DFT results

Task: estimate the a collision-limit estimate on ωB97M(2)//PBE0-D3(BJ) result for the gas-phase reaction IrCp(C2H4)(CO) → IrCp(CO) + C2H4 (remark: not checked against measurements; a ground state's spin is unsure).
Answer: log10 of an upper bound on the high-pressure rate constant in s⁻¹ (200 °C) -10.7, log10 of an upper bound on the high-pressure rate constant in s⁻¹ (300 °C) -5.5 and log10 of an upper bound on the high-pressure rate constant in s⁻¹ (400 °C) -1.8

Q: What does DLPNO-CCSD(T)/CBS//B3LYP-D4 plus ωB97M-V/SMD solvation with no outer waters give for the complexation equilibrium [Ag(H2O)5]⁺ + C3H3N2⁻ ⇄ [Ag(C3H4N2)(OH)] + 4 H2O in water (ligand, in any protonation state: imidazole) (remark: the same calculation in ωB97M-V/SMD missed its lab check; the method's mean absolute error on like measurements is 9.5 log units; a structure keeps a stray imaginary mode)?
A: The log10 of the binding constant at 25 °C is 17.6.

Task: estimate the r2SCAN ΔSCF on HSE06 geometries result for a Si atom (bonded to 3 N at 1.79 to 1.97 Å; 0.0 Å from the defect's centre; 2.5 Å into the amorphous Si3N4 from the interface) at a Si dangling bond (backed by three N) (charge -1; 2.5 Å into the amorphous Si3N4 from the interface) in a stack of SiO2 on Si3N4 (model 2) (remark: atoms' shifts narrowly missed their lab check; one small model of the interface; the frozen core made Si's shifts 12% too large in test molecules).
Answer: core-level Si 2p binding-energy shift (relative to the same atom without the defect) -2.26 eV

Q: What does r2SCAN-D4//ωB97X-D3(BJ) give for the dipolar dissociation (DD) channel e⁻ + SnH3(NiPr2) → H⁻ + [SnH2(NiPr2)]⁺ + e⁻ (gas phase) (remark: not checked against measurements)?
A: The thermochemical threshold energy at 0 K is 8.56 eV.

Task: estimate the r2SCAN result for an O atom (bonded to 1 Ga and 2 Zn; to 2 Ga and 2 Zn without the defect; 3.96 Å from the defect) at interstitial H (charge -1; as H on metal; nearest metals Zn at 1.7 Å, Zn at 1.8 Å, In at 2.2 Å, Zn at 2.5 Å and In at 3.2 Å) in amorphous InGaZnO4 (remark: not checked against measurements; a learned potential made the glass; usually not the lowest form at this charge; without the cell's charged background, about 0.2 eV higher per unit of positive charge; with the core hole its sign may differ).
Answer: initial-state O 1s binding-energy shift (relative to its element's mean in the defect-free film) -0.04 eV and initial-state O 1s binding-energy shift (relative to the same atom without the defect) -0.21 eV

Q: What does HSE06 on r2SCAN geometries give for a Zn atom (neighbours O at 1.89, 1.92 and 1.97 Å; nearest metal Zn at 2.69 Å; 2.05 Å from the defect) at an O vacancy holding one H (charge 0; as H on metal; the missing O was bonded to 2 In and 2 Zn; nearest metals In at 1.9 Å, Zn at 2.0 Å, Zn at 2.2 Å, In at 2.7 Å and Zn at 3.5 Å) in In-Ga-Zn oxide (amorphous, 1:1:2 metal atomic ratio) (remark: not checked against measurements; a learned potential made the glass; the isotropic part lacks core polarization; this form is never the stable one in HSE06)?
A: The isotropic ⁶⁷Zn hyperfine coupling is -7.3 MHz, the principal ⁶⁷Zn hyperfine value (smallest in size) is -1.1 MHz, the principal ⁶⁷Zn hyperfine value (middle in size) is -9.0 MHz and the principal ⁶⁷Zn hyperfine value (largest in size) is -11.7 MHz.

Task: estimate the ωB97X-D3(BJ) result for gaseous HfCp2Me (name: bis(cyclopentadienyl)(methyl)hafnium).
Answer: Hirshfeld spin population on the methyl ligand 0.02

Q: What does transition-state theory on PBEsol give for a single Ir adatom at a B-type step on Ir(111) with Ni in every other edge site (remark: the same calculation in r2SCAN+rVV10 missed its lab check on barriers; the adatom is metastable, as it's lower once it enters or rearranges the surface; the added element's arrangement is assumed)?
A: The rate per path of hopping along the step's foot (25 °C) is 0.00056 s⁻¹, the rate per path of hopping along the step's foot (100 °C) is 0.70 s⁻¹, the rate per path of hopping along the step's foot (250 °C) is 2400 s⁻¹ and the rate per path of hopping along the step's foot (400 °C) is 220000 s⁻¹.